First-principles data

At the hybrid DFT (HSE06) level, a vacancy of Se beside a vacancy of Se across the layer in free-standing monolayer 2H-WSe2 (remark: not checked against measurements) shows an E^f[X^0] with μ_Se fixed at bulk elemental Se of 5.35 eV, an E_form of the neutral defect, W-rich of 3.41 eV and an E_form of the neutral defect, Se-rich of 5.35 eV.
At the r²SCAN + Landauer transport level, a junction of two fcc Cu(111) electrodes with 7.5 B atoms per nm² between them (stacking from bottom to top, close-packed rows parallel, leads aligned) (remark: this method missed its lab check on sharp joins of pure metals; an idealized interface) shows a RA product of 0.353 fΩ m², a mean probability of electron backscattering at the interface of 28.3 % and a Landauer conductance per unit cross-sectional area of 0.8004 ×10¹⁵ S/m².
According to ωB97M-V/SMD//B3LYP-D4 with no outer waters, the aqueous conversion of [Co(C4H4O6)(H2O)3] (octahedral, quartet, ligand bound by 1 alcohol OH and 2 carboxyl O, protonated at alcohol O and coordinated alcohol O) to [Co(C4H4O6)(H2O)4] (octahedral, quartet, ligand bound by 2 carboxyl O, protonated at alcohol O ×2) (balanced by liquid water; ligand, in any protonation state: L-tartrate) (remark: not checked against measurements) has a standard-state Gibbs free energy change (25 °C) of 7.3 kJ/mol.
At the LAK on r²SCAN geometries level, an O atom (neighbours Ga at 1.86 Å (which has 4 O), Ga at 1.91 Å (4 O), Zn at 1.97 Å (3 O); 2.43 Å from the defect) at an O vacancy (charge +1; the missing O was bonded to 1 Ga and 3 Zn; nearest metals Zn at 1.9 Å, Zn at 1.9 Å, Ga at 2.0 Å, Zn at 2.1 Å and Zn at 3.7 Å) in Ga-Zn-O in the amorphous phase (Ga:Zn at. ratio 1:1) (remark: not checked against measurements; a learned potential made the glass; this form is never the stable one in HSE06) shows a ¹⁷O Fermi contact term of -85.0 MHz, a smallest-magnitude principal component of the oxygen-17 hyperfine interaction of -76.0 MHz, an intermediate-magnitude principal value of the ¹⁷O hyperfine tensor of -77.0 MHz and a principal ¹⁷O hyperfine coupling constant of largest magnitude of -103 MHz.
At the ωB97M-V//ωB97X-D3(BJ) level, gaseous Cu(NMe2)⁺ (cation of: (dimethylamido)copper) (remark: a structure keeps a stray imaginary mode) shows a lowest-energy spin multiplicity of 2.
According to LAK on r²SCAN geometries, an O atom (bonded to 3 Ga; 3.76 Å from the defect) at an O vacancy holding one H (charge +1; as H on metal; the missing O was bonded to 1 Ga and 2 Zn; nearest metals Ga at 1.6 Å, Zn at 2.0 Å, Zn at 2.1 Å, Zn at 3.4 Å and Ga at 3.6 Å) in low-density amorphous InGaZnO₄ (5.24 g/cm³) (remark: such values missed their lab check; a learned potential made the glass) has a ¹⁷O quadrupolar coupling constant C_Q of 4.07 MHz.
According to r²SCAN on r²SCAN+rVV10 geometries, an O atom (bonded to Ru, and to 2 Ru of the surface; one of 2 alike) of intact adsorbed RuO4 on bare Ru(0001) (coverage 0.99 per nm²) (remark: partly dissociated, with a bond stretched by over 18%; at best metastable, as a reacted form is lower) has a ground-state partial charge on O from Bader analysis of -0.86 e, a Bader charge on O in the core-hole state, including the charge of the hole of -0.66 e and a Bader electrons gained by the adsorbate upon core-hole creation (overestimates the charge transfer) of 0.85.
According to DFT (r2SCAN), the HCP Ru(0001)–FCC Ir(111) contact (the lowest in energy of 3 small samples, listed from the bottom up, strained by up to 0.3%, close-packed rows parallel, with about 50% of the atoms exchanged at random between the two interfacial planes) (remark: the mixing is imposed, and needn't be stable) has a Bader charge transfer per unit area, bottom Ru (positive when this Ru donates electrons) of 4.4 e/nm² and a net Bader charge of the upper Ir normalised to interface area of -4.4 e/nm².
According to r²SCAN+rVV10, the band of the Si-H stretch of SiH3 bonded to C (the lower in wavenumber of 2 such; 2 modes per cell) at the reacting site after the step SiH4(g) → SiH3* + H* (at the two atoms of one dimer (bare Si and bare C)) on clean Si(001)-(2×1) surface (cell area 2.4 nm²) (remark: the structure has an imaginary mode, so may not be a minimum; the product may have lower forms) has an intensity-weighted mean harmonic frequency of 2176 cm-1, an anharmonic vibrational frequency in the Morse approximation of 2098 cm-1 and a harmonic frequency ω of the deuterated analog (D for H) of 1562 cm-1.
According to PBEsol ΔSCF on r²SCAN+rVV10 geometries, a W atom (bonded to 6 C, and to Si of the surface) of intact adsorbed W(CO)6 on Si-terminated bare CoSi₂(111) surface (outermost trilayer Si-Co-Si) (areal coverage of 0.91 per square nanometer) (remark: its lab check passed, but had no case like this; partly dissociated, with a bond stretched by over 18%; its calibration, in a metal, may not carry over; at best metastable, as a reacted form is lower; less sure for a transition metal in a compound) has a W 4f7/2 core-level binding energy relative to EF (calibrated against one experimental peak) of 31.39 eV.
According to r²SCAN+rVV10, monoclinic (P21/c) HfO2 with In on 6.25% of the cation sites and compensating vacancies on 1.56% of the O sites (clamped to the polar phase's (111) plane at 0% biaxial strain, in its own lowest orientation, one quasi-random Hf30In2O63 cell) (remark: the monoclinic phase is strongly distorted) has a mean atomic charge of In from Bader analysis of 1.99 e, a mean atomic charge of Hf from Bader analysis of 2.73 e and a mean atomic charge of O from Bader analysis of -1.36 e.
At the PBEsol on r²SCAN geometries level, Ru on Al's site in TiAl3 (space group I4/mmm) (the lowest of the inequivalent sites, rich limits set by the pure elements or spontaneous vacancies, ignoring other compounds) (remark: not checked against measurements) shows a Ru impurity formation energy in the Ti-rich limit, referenced to bulk Ru of -0.10 eV and a Ru impurity formation energy in the Al-rich limit, referenced to bulk Ru of 0.44 eV.
According to LAK on r²SCAN geometries, an H atom (neighbours Zn at 1.74 Å (which has 3 O), In at 1.94 Å (4 O), In at 2.41 Å (4 O); nearest O at 2.76 and 2.91 Å) at an O vacancy holding one H (charge +1; as H on metal; the missing O was bonded to 3 In and 1 Zn; nearest metals Zn at 1.9 Å, In at 2.1 Å, In at 2.5 Å, In at 2.6 Å and Zn at 3.5 Å) in amorphous In-Ga-Zn oxide (In:Ga:Zn = 2:1:1) (remark: such values missed their lab check, which had only other elements; a learned potential made the glass) has a NQCC C_Q for ²H of 0.036 MHz and an asymmetry ηQ of the quadrupole coupling tensor of 0.63.
According to PBE0-D3(BJ), gaseous CuCl(CO) has a molecular dipole of 4.49 D, an orbital energy of the HOMO of -7.97 eV, a theoretical ΔE_HOMO-LUMO of 5.42 eV, a ZPE of 24.3 kJ/mol, a standard molar entropy at 298 K of 290 J/(mol K) and a harmonic frequency of the strongest IR band of 2240 cm-1.
At the ωB97M-V//ωB97X-D3(BJ) level, the gas-phase dissociative ionization e⁻ + InH(NEt2) → In(NEt2) + H⁺ + 2 e⁻ (remark: not checked against measurements) shows a thermochemical reaction threshold ΔE(0 K) of 14.52 eV.
At the r²SCAN+rVV10//rev-vdW-DF2 level, the reaction Co(CO)3(NO)(g) → Co(s) + CO2(g) + 2 CO(g) + 1/2 N2(g) (remark: this method missed its lab check, putting depositions too far uphill) shows an electronic reaction energy ΔEr of -0.59 eV, a thermodynamic driving force as ΔG of reaction at 200 °C, each gas at 1 bar of -2.24 eV, a thermodynamic driving force as ΔG of reaction at 300 °C, each gas at 1 bar of -2.56 eV and a thermodynamic driving force as ΔG of reaction at 400 °C, each gas at 1 bar of -2.88 eV.
According to r²SCAN+rVV10, the etch step (*CH2)SiF2(CH3) + HF(g) + NH3(g) → *CH3 + NH3(g) + SiF3(CH3)(g) (HF breaking the last Si-C back bond, with NH3 as the proton's relay) on hydroxylated α-cristobalite SiO₂(101) (4.9 OH/nm², single silanols) (1.63 nm² surface cell) (remark: a lower adsorbed state, with the proton already passed, may exist; the saddle covers only a later part of the step) has a barrier ZPE correction (referenced to the adsorbed initial state) of -0.03 eV.
According to PBE0-D3(BJ)//ωB97X-D3(BJ), gaseous CoO2 (name: cobalt dioxide) (remark: not checked against measurements; a ground state's spin is unsure) has an IE_v of 10.59 eV, an EA (vertical) of 2.98 eV and an adiabatic electron affinity (AEA) of 3.13 eV.
At the ωB97M-V//PBE0-D3(BJ) level, the gas-phase reaction BiMe2(NiPr2) → BiMe2 + NiPr2 (remark: not checked against measurements) shows a bond dissociation enthalpy (BDE) at 298 K of 171.9 kJ/mol, a Gibbs free energy of reaction at 298 K and 1 bar of 114 kJ/mol, a Gibbs free energy of reaction at 500 K and 1 bar of 75 kJ/mol and a Gibbs free energy of reaction at 700 K and 1 bar of 36 kJ/mol.
At the hybrid DFT (HSE06) level, interstitial H adjacent to B replacing C in 4H-silicon carbide (space group No. 186) (ground-state configuration in each charge state) (remark: the pair may not be bound; its two charges lie on unlike sites or axes; not checked against measurements) shows a Fermi level above EV at which the stable charge state changes between 0 and -2, for a hydrostatic volume change of -1.5% of 2.887 eV, a Fermi level above EV at which the stable charge state changes between 0 and -2, for a hydrostatic volume change of +1.5% of 2.841 eV, a Fermi level above EV at which the stable charge state changes between 0 and -2, with -2% biaxial strain in the (001) plane of 2.807 eV, a Fermi level above EV at which the stable charge state changes between 0 and -2, with +2% biaxial strain in the (001) plane of 2.731 eV, an ε(0/-2) − E_VBM for the lowest-energy orientation under [100] uniaxial stress at -1% strain of 2.800 eV and an ε(0/-2) − E_VBM for the lowest-energy orientation under [100] uniaxial stress at +1% strain of 2.828 eV.
At the B2GP-PLYP-D3(BJ)//ωB97X-D3(BJ) level, the gas-phase dissociative ionization e⁻ + Sb(OEt)3 → Sb(OEt)2⁺ + OEt + 2 e⁻ (remark: not checked against measurements; a structure keeps a stray imaginary mode) shows a thermochemical reaction threshold ΔE(0 K) of 10.00 eV.
According to DFT (PBEsol), Hf₀.₅Zr₀.₅O₂ (polar orthorhombic Pca2₁) doped with La on 12.5% of the cation sublattice and charge-balanced by vacancies on 3.12% of O sites (stress-free, one Hf₁₄Zr₁₄La₄O₆₂ SQS, monodomain, 1 = long axis, 3 = polarization direction with fluorite as the nonpolar reference) (remark: not checked against measurements) has an elastic constant C44 of 69 GPa, an elastic constant C55 of 59 GPa and an elastic constant C66 of 75 GPa.
According to RPBE ΔSCF on r²SCAN+rVV10 geometries, an O atom (bonded to H and C, and to Ti of the surface; donating an H bond to N) of intact adsorbed iPrOH on bare TiN(100) (coverage 0.86 per nm²) (remark: not checked against measurements; the hole is probably overscreened in this small cell) has a core-level O 1s binding-energy shift (relative to O bonded to H and C in gaseous iPrOH, after adding the adsorbate-free surface's work function) of -1.74 eV.
According to r²SCAN ΔSCF on r²SCAN+rVV10 geometries, an N atom (in C2H6N; bonded to 2 C, and to 2 Mo of the surface) of reacted Hf(NMe2)4 (split into C6H18HfN3 (on Mo and O) and C2H6N (on Mo)) on O(2×1)/Mo(110) with threefold-hollow adsorption at θ_O = 0.5 (areal coverage of 0.89 per square nanometer) (remark: not checked against measurements; other products may be lower) has a N 1s CLS (reference: N bonded to 2 C and Hf in gaseous Hf(NMe2)4, adsorbate-free surface WF added) of 0.35 eV, a N 1s BE shift (initial-state only, adsorbate-free surface WF added, vs. N bound to 2 C and Hf in Hf(NMe2)4 gas) of 2.78 eV and a final-state (screening) part of the N 1s shift (relative to N bonded to 2 C and Hf in gaseous Hf(NMe2)4, after adding the adsorbate-free surface's work function) of -2.43 eV.
At the ωB97X-D3(BJ) level, gaseous ZrCl2(NMe2)2⁻ (doublet, anion of: dichlorobis(dimethylamido)zirconium) shows a distance between the central Zr atom and a coordinating Cl atom of 2.492 Å, a distance between the central Zr atom and a coordinating N atom of 2.062 Å, a θ_Cl-Zr-Cl of 132 degrees, a ∠Cl–Zr–N of 100 degrees and a θ_N-Zr-N of 128 degrees.
At the CCSD(T)//ωB97X-D3(BJ) level, Co(CO)₂(NO)(g) dissociating to Co(CO)₂(g) and NO(g) (remark: not checked against measurements; some of this molecule's thresholds have a large triples correction) shows a BDE at 0 K of 1.75 eV.
According to RPBE on rescaled r²SCAN geometries, a substrate-free layer, 0.71 nm thick, parallel to the (111) plane of Al₃Sc (scandium trialuminide) (space group No. 221) (3-atomic-layer slab, ordered O adsorption on the top side at a coverage of 3.5 × 10¹⁴ atoms/cm²) has a density of states at the Fermi energy per conductor atom of 0.557 states/(eV atom).
According to DFT (r2SCAN), interstitial F in amorphous In-Zn oxide (In:Zn = 1:1) (charge -1, as a fluoride ion, with F bonded to In at 2.15 Å, Zn at 2.22 Å) (remark: a learned potential made the glass) has a harmonic wavenumber of the highest localised defect vibration (host immobilised) of 350 cm-1 and a Bader partial charge on that fluorine of -0.81 e.
At the harmonic transition-state theory on RPBE//rev-vdW-DF2 level, the reaction CH2CC* + O* → CHCC* + OH* on Ir(211) shows a log10(kf/s⁻¹) at 200 °C, per site at unit coverages of -7.4, a log10(kf/s⁻¹) at 300 °C, per site at unit coverages of -3.7, a log10(kf/s⁻¹) at 400 °C, per site at unit coverages of -1.2 and a log10 of the reverse rate constant in s⁻¹ at 300 °C, per site at unit coverages of 1.1.
At the LAK on r²SCAN geometries level, a Ga atom (bonded to 4 O; 2.82 Å from the defect) at interstitial H (charge +1; as a hydroxyl; nearest metals Ga at 2.4 Å, Ga at 2.5 Å, In at 2.7 Å, Ga at 2.8 Å and Ga at 3.0 Å) in amorphous In-Ga oxide (In:Ga = 1:5) (remark: such values missed their lab check; a learned potential made the glass) shows a C_Q (e²qQ/h) of ⁷¹Ga of 19.7 MHz.
At the RPBE//rev-vdW-DF2 level, Mo((CH3)3CN)2(CH3NCH2)(N(CH3)2) adsorbed on Si-terminated Mo3Si(110) (remark: the same calculation in rev-vdW-DF2 missed its lab check) shows an energy of formation from Mo(s), CH₄(g), NH₃(g) and H₂(g) of 13.54 eV.
At the r²SCAN with spin–orbit coupling level, NiPdSi (space group P-62m) (r2SCAN structure) shows a ρλ along the a axis at constant λ of 21.7 ×10⁻¹⁶ Ω m², a (ρ₀λ)_c, constant mean free path of 15.9 ×10⁻¹⁶ Ω m² and a resistivity scaling figure of merit ρλ (constant-λ approximation, from orientation-averaged σ) of 19.4 ×10⁻¹⁶ Ω m².